Computed values

crystal; system; method; remark; shortest bond length Co-Co [Å]; longest bond length Co-Co [Å]; bond length Co-O (to the adsorbate) [Å]
pristine Co(0001); "surface Co atom (bonded to 9 Co, and to O of the adsorbate; level with the adsorbate-free surface's top heavy atom; one of 3 alike) beside the adsorbed product of the step MoOCl4 → MoOCl3* + Cl*, areal coverage of 1.19 per square nanometer"; r2SCAN+rVV10; the product may have lower forms; 2.39; 2.57; 1.96